Simulation summary

HCOOH* dissociation to COOH* + H* on CH₃/Ru(0001) with 5.9 CH₃ species/nm² (supercell area of 1.02 nm²) was studied in rev-vdW-DF2 (remark: this method missed its lab check on clean surfaces' barriers; any barrier to entering the layer is left out), where its energy of the transition state relative to the gas-phase reactant equals -0.29 eV. A surface O atom (bonded to 2 Ga, and to Si of the adsorbate; 0.1 Å above the adsorbate-free surface's top heavy atom) beside reacted SiCl4 (split into Cl2Si (on O) and 2 × Cl (on Ga)) on bare (010) β-Ga₂O₃ (θ = 0.73 nm⁻²) was studied in r2SCAN+rVV10 (remark: the surface is metastable, as it has a lower form; other products may be lower), where its shortest bond length O-Ga equals 1.91 Å, its longest bond length O-Ga equals 2.09 Å and its bond length O-Si (to the adsorbate) equals 1.67 Å. F on O's site next to N on O's site in HfSiO4 [I41/amd] (charge 0) was studied in r2SCAN (remark: such values missed their lab check; the frozen core may make Si's shifts 10 to 20% too large), where its initial-state Si 2p binding-energy shift from the perfect crystal (one atom 1.1 Å from the defect's centre) equals 0.00 eV, its initial-state Si 2p binding-energy shift from the perfect crystal (one atom 4.7 Å from the defect's centre) equals 0.14 eV and its initial-state Si 2p binding-energy shift from the perfect crystal (one atom 4.9 Å from the defect's centre) equals -0.12 eV. Within r2SCAN, an In atom (bonded to 6 O; 3.62 Å from the defect) at interstitial H (charge -1; as a hydroxyl; nearest metals Zn at 2.4 Å, In at 2.5 Å, In at 2.5 Å, Ga at 2.7 Å and Ga at 2.7 Å) in amorphous mixed oxide of indium, gallium and zinc in the atomic proportions 2:3:1 (remark: not checked against measurements; a learned potential made the glass; metals trap two of the electrons, and in HSE06 such forms are almost never as stable as charge +1; without the cell's charged background, about 0.2 eV higher per unit of positive charge; with the core hole its sign may differ) is found to have an initial-state In 1s binding-energy shift (relative to its element's mean in the defect-free film) of -0.88 eV and an initial-state In 1s binding-energy shift (relative to the same atom without the defect) of -0.02 eV. the reaction NH* → H* + N* on Al/Ni-terminated NiAl(110) precovered with 7.5 Al(CH3) per nm² (supercell area of 0.94 nm²) was studied in harmonic transition-state theory on r2SCAN+rVV10//rev-vdW-DF2 (remark: the same calculation in rev-vdW-DF2 missed its lab check on clean surfaces' barriers; the barrier may be too high, as the path starts above the reactants' lowest state; the surface itself rearranges; the layer rearranges into a higher form than its reference, and a lower one may exist), where its log10 of the backward rate constant in s⁻¹ (300 °C, per site at unit coverages) equals -6.8. Within transition-state theory on RPBE//r2SCAN+rVV10, the reaction Si2Cl6(g) → Si2Cl5* + Cl* (dissociative adsorption; Si2Cl5 goes to the Si rest atom and Cl to the Si adatom) at an adatom and the nearest rest atom (bare Si and bare Si) on clean Si(111)-(2×2) adatom reconstruction (1.54 nm² supercell) (remark: r2SCAN+rVV10 missed its lab check on barriers) is found to have a log10 of the rate of crossing the barrier in s⁻¹ (from the gas at 1 Torr, per free site, 400 °C) of -7.3, a log10 of the rate of crossing the barrier in s⁻¹ (from the gas at 1 Torr, per free site, 600 °C) of -5.6, a log10 of the rate of crossing the barrier in s⁻¹ (from the gas at 1 Torr, per free site, 800 °C) of -4.4 and a log10 of the rate of crossing the barrier in s⁻¹ (from the gas at 1 Torr, per free site, 1000 °C) of -3.6. An O atom (bonded to 2 Si at 1.57 to 1.78 Å with an angle of 152°; 2.3 Å from the defect's centre; 5.6 Å into the amorphous SiO2 from the interface) at interstitial H (charge -1; 4.5 Å into the amorphous SiO2 from the interface) in a stack of a-Al₂O₃ on a-SiO₂ was studied in r2SCAN ΔSCF on HSE06 geometries (remark: atoms' shifts narrowly missed their lab check; one small model of the interface), where its core-level O 1s binding-energy shift (relative to the same atom without the defect) equals -2.67 eV. A defect pair of a Ga dopant on a Zr site and a F dopant on an O site in monoclinic ZrO₂ (charge +1, spin 1/2, on the O site with 3 Zr at a mean 2.09 Å, about C1 symmetry, nucleus: Zr with 7 O at 2.04 to 2.33 Å, 2.33 Å from the atom with the most spin) was studied in r2SCAN on HSE06 geometries (remark: a lower, rearranged state exists; the isotropic part is numerically unsure by about 3 MHz; the isotropic part lacks core polarization; in a test radical the isotropic part was over 25% off the all-electron value), where its isotropic ⁹¹Zr hyperfine coupling a equals 6.84 MHz. An O atom (neighbours Zn at 1.89 Å (which has 3 O), Zn at 1.98 Å (4 O), Zn at 2.13 Å (4 O), Zn at 2.15 Å (4 O); 1.61 Å from the defect) at an O vacancy (charge +2; the missing O was bonded to 4 Zn; nearest metals Zn at 1.9 Å, Zn at 1.9 Å, Zn at 2.1 Å, Zn at 2.3 Å and Zn at 3.4 Å) in a-InZnO (In:Zn = 1:5) was studied in HSE06 ΔSCF on r2SCAN geometries (remark: not checked against measurements; a learned potential made the glass; includes a lasting rearrangement of the glass; without the cell's charged background, about 0.2 eV higher per unit of positive charge), where its core-level O 1s binding-energy shift (relative to its element's mean in the defect-free film) equals 0.70 eV. Within transition-state theory on RPBE//r2SCAN+rVV10, the etch step Cl2(g) → 2 Cl (together on the site's own Si), with the surface's Ge-Si (the named bond) and Si-Cl parted, and Ge-Cl formed (the first reaction of Cl2 near the Si-Ge back bond of (*Ge)(*Si)SiCl2; once the site has reacted with 1 Cl2) on Si₀.₅Ge₀.₅(100) 2×1 with a single Cl bonded to each dimer atom (1.22 nm² supercell) (remark: r2SCAN+rVV10 missed its lab check on barriers; a higher saddle may lie on the way; another bond may react more easily; includes the strain of a crowded layer; one random arrangement of the alloy) is found to have a log10 of the rate of crossing the barrier in s⁻¹ (from the gas at 1 Torr, per free site, 25 °C) of -21.7, a log10 of the rate of crossing the barrier in s⁻¹ (from the gas at 1 Torr, per free site, 250 °C) of -11.3 and a log10 of the rate of crossing the barrier in s⁻¹ (from the gas at 1 Torr, per free site, 600 °C) of -5.7. Within HSE06 ΔSCF, an O atom (bonded to 2 Si at 1.62 to 1.64 Å with an angle of 140°; 4.1 Å from the defect's centre; 0.6 Å into the amorphous SiO2 from the interface) at a Si vacancy with added H (charge -1; 3.0 Å into the Si from the interface) in a stack of Si(001) with an overlayer of SiO₂ (model 3) (remark: atoms' shifts narrowly missed their lab check; one small model of the interface; atoms move off their sites) is found to have a core-level O 1s binding-energy shift (relative to the mean line inside the amorphous SiO2 without the defect) of -1.25 eV. Within binary-encounter-Bethe (BEB) theory on G0W0 levels//ωB97X-D3(BJ), gaseous Ir(hfac)(C2H4) (name: (ethylene)(hexafluoroacetylacetonato)iridium) (remark: not checked against measurements) is found to have a peak total electron-impact ionization cross section of 31.2 Å² and an electron energy at the peak of the ionization cross section of 90 eV. A Si atom (in SiH; bonded to H, and to 3 O of the surface) of the adsorbed product of the step O-H* + (O)2SiHCl* → (O)3SiH* + HCl (earlier: SiHCl3 binds at O-H and loses Cl as HCl, then the grafted group loses Cl as HCl to another O-H) on hydroxylated α-Al₂O₃(0001) termination with 15.3 μ-OH/nm² (θ = 0.73 nm⁻²) was studied in r2SCAN ΔSCF on r2SCAN+rVV10 geometries (remark: not checked against measurements; the product may have lower forms), where its core-level Si 2p3/2 binding-energy shift (relative to Si bonded to H and 3 Cl in gaseous SiHCl3) equals -3.80 eV, its initial-state part of the Si 2p3/2 shift (relative to Si bonded to H and 3 Cl in gaseous SiHCl3) equals -3.21 eV and its final-state (screening) part of the Si 2p3/2 shift (relative to Si bonded to H and 3 Cl in gaseous SiHCl3) equals -0.59 eV. Se on P's site next to interstitial H in zinc-blende InP [F-43m] (charge 0, atom: P with 4 In at 2.53 to 2.57 Å, 3.1 Å from the defect) was studied in r2SCAN, where its Bader charge of P (ground state) equals -0.82 e and its change in the Bader charge of P (from the perfect crystal) equals 0.00 e. the AlH(CH₃)₂* → AlH(CH₃)* + CH₃* step on a mixed Al/Sc-terminated Al₃Sc(111) slab carrying 8.6 co-adsorbed Cl per nm² (supercell area of 1.16 nm²) was studied in optB88-vdW//rev-vdW-DF2 (remark: this method puts whole depositions too far uphill; an adsorbed state may be short-lived), where its reaction energy (each species adsorbed separately) equals -0.01 eV. A C atom (in C4H10AlO; bonded to 3 H and C) of reacted AlMe2(OiPr) (split into C4H10AlO (on Cu and O) and CH3 (on O)) on Cu₂O(111) (clean surface) (θ = 0.81 nm⁻²) was studied in PBEsol ΔSCF on r2SCAN+rVV10 geometries (remark: its lab check passed, but had no case like this; another termination may be more stable; the surface is metastable, as it has a lower form; includes a rearrangement of the slab; other products may be lower), where its core-level C 1s binding energy (from the vacuum level of the adsorbate-free surface, calibrated to one measured line) equals 290.09 eV. Within r2SCAN, a defect pair of a substitutional P dopant and a substitutional C dopant in diamond-cubic Ge (spin magnetic moments of 0 and 1 μB in charge states +1 and 0, respectively) (remark: the pair isn't bound at some charges) is found to have a mass-weighted displacement ΔQ between the charge states (+1/0) of 6.46 amu^½ Å and a largest displacement of an atom between the charge states (+1/0) of 0.72 Å. Within HISS, a defect pair of a Ga vacancy and a Sn dopant on a Ga site in zincblende GaAs [#216] (spin magnetic moments of 1 and 0 μB in charge states -1 and -2, respectively) (remark: such barriers missed their lab check, and real ones can be far lower) is found to have a Marcus capture barrier (electron capture at charge -1) of 0.45 eV and a Marcus capture barrier (hole capture at charge -2) of 0.14 eV. Within r2SCAN, a free-standing (001) slab, 2.93 nm thick, of TaAs [#109] (20 atomic planes, top and bottom surfaces differ, upper one terminated by Ta) (remark: magnetic here, unlike the bulk, perhaps spuriously) is found to have a relaxed interlayer spacing (layers 1 and 2 from the top) of 0.743 Å, a relaxed interlayer spacing (layers 2 and 3 from the top) of 1.998 Å and a relaxed interlayer spacing (layers 3 and 4 from the top) of 0.977 Å. An F atom (in F6W; bonded to W, and to Al of the surface; one of 2 alike) of reacted WF6 (turned into F6OW (with O from the slab, on Al)) on (OH + H)/AlN(10-10) (one Al-OH bond per top Al, one N-H bond per top N) (θ = 1.08 nm⁻²) was studied in r2SCAN on r2SCAN+rVV10 geometries (remark: the surface is metastable, as it has a lower form; other products may be lower), where its Bader charge of F (ground state) equals -0.84 e, its Bader charge of F (with the core hole, counting its charge) equals -0.09 e, its adsorbate's gain of Bader electrons with the core hole (which overstates the charge transfer) equals 0.13 and its range of the initial-state F 1s shifts over the like atoms (highest less lowest) equals 0.26 eV. Within TASK, Ga-on-Si substitutional defect near the amorphous SiO₂/amorphous InGaZnO₄ heterointerface (d = 5.7 Å from interface 1 into a-SiO₂, local coordination 4 × O) (remark: one site in one model; one charge is only metastable; the same calculation in HSE06 missed its lab check) is found to have a transition level above valence band of amorphous InGaZnO4 (0/-1) of -0.30 eV. Within r2SCAN-D4//ωB97X-D3(BJ), the gas-phase formation of In(CH₃)₂Cl and Sn(CH₃)Cl₃ from In(CH₃)₃ and SnCl₄ via ligand exchange (remark: not checked against measurements) is found to have a reaction enthalpy at 298 K of -98.6 kJ/mol. Within r2SCAN, a free-standing (110) slab, 4.91 nm thick, of Mo [#229] (22-layer slab) (remark: not checked against measurements) is found to have an excess energy over the bulk crystal (0 K) of 0.122 eV/atom and an excess energy per nominal surface area (0 K) of 3.05 J/m². A C atom (bonded to H and 2 C, and to 2 W of the surface) of intact adsorbed Mo(C6H6)2 on clean (110) surface of tungsten (θ = 0.88 nm⁻²) was studied in RPBE ΔSCF on r2SCAN+rVV10 geometries (remark: not checked against measurements; partly dissociated, with a bond stretched by over 18%), where its core-level C 1s binding-energy shift (relative to C bonded to H, 2 C and Mo in gaseous Mo(C6H6)2, after adding the adsorbate-free surface's work function) equals -0.74 eV.